ReSeTe [R3m, no. 160] was studied in LDA, where its formation energy from the elements equals 0.1 eV/atom.
the Cd-Sn compound Cd5Sn [R32, no. 155] was studied in PBE, where its formation energy from the elements equals 0.0 eV/atom.
Sr3Ni2As4 (strontium nickel arsenide) [C2/c, no. 15] was studied in PBE, where its formation energy from the elements equals -0.6 eV/atom.
HfNbCN [R3m, no. 160] was studied in LDA, where its formation energy from the elements equals -1.4 eV/atom.